| compound | symmetry | functional | mean Sr-site bond distance (CN = 4) [Å] |
|---|---|---|---|
| SrMn2O4 | C2/c | DFT (PBE) | 2.430 |